crystal & symmetry & case & method & remark & result \\
\hline
tetragonal La2Rh3CuAl4 & #115 & Ni_Cu, substitution level 1/4 & HSE06 & - & mean density of states in a window of roughly ±0.4 eV centred on EF 0.581 states/eV per atom \\
Pt2Pd2Ni5 & C2/m & - & HISS & doubtful: the cells may be in different spin or electronic states, so their differences needn't come from the stated change & mean density of states in a window of roughly ±0.2 eV centred on EF 0.247 states/eV per atom; spin polarisation near the Fermi level -16.45 %; max. atomic spin moment ms 1.219 μB \\
tetragonal MgScHf & #129 & - & WC & doubtful: it includes the strain energy of another functional's geometry & ΔEf -0.02 eV per atom \\
monoclinic ZrSnS2Te2 & #6 & nanosheet, thickness of 5 layers & SOGGA & doubtful & work function φ 5.46 eV \\
hexagonal SrGaSi & #187 & Al_Ga, substitution level 1/8 & r2SCAN & - & mean density of states in a window of roughly ±0.4 eV centred on EF 0.336 states/eV per atom \\
orthorhombic TaRh6Pt5 & #65 & V_Rh× (next to 7 Pt, 4 Rh and 1 Ta), calculated in a cell of 36 atoms & PBEsol & - & mean density of states in a window of roughly ±0.4 eV centred on EF 1.153 states/eV per atom \\
L10 AuCu & #123 & Hg_Au, substitution level 1/16 & r2SCAN & doubtful: two programs disagree under PBEsol & substitution energy 0.55 eV \\
tetragonal Mg3RhCu2 (110) surface & #123 & 4.4 Å slab & PBEsol & - & surface energy 1.22 J/m^2 \\
tetragonal Ni2AgAl3 (110) surface & #123 & 6.1 Å slab & PBEsol & - & surface energy 1.51 J/m^2 \\
tetragonal WRh3Al2 & #123 & - & PET-OMat-S (machine-learned potential) & - & incompressibility 225 GPa \\
Au2Zn3 & P-3m1 & Pd substituting for Au, 1 in 18 & HSE06 & - & substitution energy -0.65 eV \\
rhombohedral LaYGeSe & #160 & P_Ge, substitution level 1/7 & HSEsol & doubtful: the average over energy may be far from the value at the Fermi level itself, and can even change the other way & mean density of states in a window of roughly ±0.4 eV centred on EF 0.140 states/eV per atom \\